Simulation summary

Crystal	Space group	System	observed	Method	Calculated E_g [eV]
PbCd3S3Te	R3m, no. 160	-	-	hybrid DFT (HSE06)	1.63
MgCd2ZnTe4	R3m, no. 160	-1.5% equibiaxial strain in (0001)	-	hybrid DFT (HSE06)	1.75
W2CrS4Se2	P3m1, no. 156	-	-	PBEsol+DMFT	0.43
CaInSn	P63/mmc	-	-	hybrid DFT (HSE06)	0.00
KLiSn4Br10	I422, no. 97	-	-	HSE06@PBE	3.09
AgCuIn2S4	I-42m	+1.12% shear strain between [001] and [110]	-	SCAN	0.28
TiSi	Cmmm	+1.5% uniaxial strain along [001], other dimensions held	unstrained TiSi (Pnma): band gap 0 eV (metallic, no gap)	hybrid DFT (HSE06)	0.00
Rb2MgZnF6	Fm-3m, no. 225	-	-	TPSSh	7.13